{"compound": "AlAu2GaMg2", "space_group": "P-4m2", "method": "HSE06", "density of states within about 0.4 eV of the Fermi level [states/eV per atom]": 0.334, "highest zone-centre vibration of the computed cell [cm⁻¹]": 279.3, "energy of mixing from MgAuGa and MgAuAl in the F-43m structure [meV/atom]": -1.656}
{"compound": "Br8CaRa2Sr", "space_group": "C2/m", "system": "+3% strain applied along the [010] axis", "method": "LDA", "calculated smallest direct gap [eV]": 3.792}
{"compound": "Au2KPSe4", "space_group": "I222", "system": "pressure: 4.5 GPa", "method": "HSE06", "remark": "without LO-TO splitting", "highest zone-center phonon frequency [cm-1]": 455}
{"compound": "Mg2STe", "space_group": "R3m", "system": "+3% biaxial strain in the (0001) plane", "method": "HSE06", "calculated band gap [eV]": 2.44}